DFT results

Task: estimate the LDA result for the (100) Zr$_8$Au surface (I4/mmm) (14.3 Å slab).
Answer: calculated VBM–CBM gap 0.00 eV

Task: estimate the r2SCAN result for the (11-20) surface of CrTi2MoN4 (P3m1) (4.2 Å film).
Answer: calculated VBM–CBM gap 0.00 eV

Q: What does HSE06 give for a slab model of the (100) surface of Co$_2$N (ca. 8 Å thick)?
A: The calculated VBM–CBM gap is 0.00 eV.

Task: estimate the HSE06 result for the (11-20) surface of HgZn4S3Te2 (R3m) (8.1 Å film).
Answer: calculated VBM–CBM gap 2.35 eV

Q: What does HSE06 give for a slab model of the (110) surface of Ca$_2$Sn$_2$AsP (roughly 12 Å in thickness, outermost Ca sites occupied by Y)?
A: The calculated VBM–CBM gap is 0.00 eV.

Task: estimate the r2SCAN result for RhGaSb (F$\bar{4}$3m).
Answer: calculated VBM–CBM gap 0.00 eV

Q: What does rev-vdW-DF2 give for Pd$_8$SnAs$_2$ (P$\bar{1}$)?
A: The calculated VBM–CBM gap is 0.00 eV.

Q: What does HSE06 give for the (110) YZr$_2$Zn surface (P4mm) (7.0 Å slab)?
A: The calculated VBM–CBM gap is 0.00 eV.